compound  system  theory  remark  final-state component of the Hf 4f CLS vs. the mean line in the interior of pristine m-HfO2 [eV]
monoclinic HfO2(001) slab supported on non-crystalline SiO2  Hf atom (bonded to 6 O at 1.90 to 2.64 Å; 2.5 Å from the defect's centre; 0.8 Å into the monoclinic HfO2 from the interface) at an O vacancy (charge +1; spin moment 1 μB; 2.6 Å into the monoclinic HfO2 from the interface) in a stack  PBEsol ΔSCF on HSE06 geometries  atoms' shifts narrowly missed their lab check; one small model of the interface; includes a move of the unpaired electrons, which photoemission may not show; the frozen core made Hf's shifts 21% too large in test molecules  0.01